Crystal & Space group & Theory & Result \\
\hline
orthorhombic TiSi2C3 & Imm2, #44 & HSE06 & atomic volume 11.2 Å³ per atom \\
tetradymite (Bi2Te2S) & R-3m & rVV10 & lowest zone-center optical phonon frequency (negative if imaginary) 35.47 cm^-1 \\